{"compound": "tetragonal ZrNi2P2", "space_group": "I4/mmm, #139", "method": "HSE06", "remark": "doubtful: it includes the strain energy of another functional's geometry", "ΔE_f [eV per atom]": -0.98}
{"compound": "trigonal SrHfTeO6", "space_group": "P312, #149", "method": "PBEsol", "volume [Å³ per atom]": 14.7}
{"compound": "hexagonal Ta6FeBi2", "space_group": "P-62m, #189", "system": "with the lattice vectors of Ta6FeSb2", "method": "AM05", "DOS within ~0.2 eV of E_F [states/eV per atom]": 0.611}
{"compound": "orthorhombic CsAgSe", "space_group": "Cmcm, #63", "method": "PET-MAD-S 1.6+D3(BJ) (machine-learned potential)", "remark": "without LO-TO splitting", "highest-frequency Γ mode without LO–TO splitting [cm⁻¹]": 259}
{"compound": "orthorhombic K4Mg2SnSi", "space_group": "Amm2, #38", "method": "mBEEF", "volume [Å³ per atom]": 36.9}
{"compound": "monoclinic Mn5B2", "space_group": "C2/c, #15", "system": "+3% [010] uniaxial strain, lateral dimensions fixed", "method": "HSE06", "calculated bandgap energy [eV]": 0.00}
{"compound": "cubic YB12", "space_group": "Fm-3m, #225", "experiment": "band gap = 0 eV (a metal, no gap)", "method": "PBEsol+SOC", "calculated bandgap energy [eV]": 0.00}
{"compound": "orthorhombic Hg4CdSe4Te", "space_group": "Imm2, #44", "method": "Stillinger-Weber (force field)", "compression modulus [GPa]": 49}